{"formula": "partially Cl-substituted Ge(100)-(2×1):H (one H per dimer atom, 6.3 H nm⁻² exchanged for Cl)", "case": "removal of one surface atom as GeCl2(g), 1.28 nm² cell", "xc": "RPBE//r2SCAN+rVV10", "remark": "not checked against measurements; an upper bound", "ΔE_rem (minimum over sites found, any ligands supplied by the surface) [eV]": 1.76}
{"formula": "HBr-covered tetragonal SrTiO3(001), SrO-terminated, at 5.0 HBr per nm², starting from the bare surface", "case": "removal of one surface atom as H2O(g), 1.21 nm² cell", "xc": "r2SCAN+rVV10", "remark": "not checked against measurements; a rebuilt layer, which a real surface needn't reach; an upper bound", "ΔE_rem (minimum over sites found, any ligands supplied by the surface) [eV]": 2.00}
{"formula": "4H-SiC(0001), with one H on each top Si atom, after replacing 6.1 H per nm² by Br", "case": "removal of one surface atom as SiBr4(g), 0.98 nm² cell", "xc": "r2SCAN+rVV10", "remark": "not checked against measurements; an upper bound; on the hexagonally stacked one of this polytype's two terraces", "ΔE_rem (minimum over sites found, any ligands supplied by the surface) [eV]": 8.75}
{"formula": "initially bare Si(111), with adatoms and rest atoms (2×2), after adsorbing 11.7 F per nm²", "case": "removal of one surface atom as SiF2(g), 1.53 nm² cell", "xc": "RPBE//r2SCAN+rVV10", "remark": "not checked against measurements; a rebuilt layer, which a real surface needn't reach; an upper bound", "ΔE_rem (minimum over sites found, any ligands supplied by the surface) [eV]": 1.49}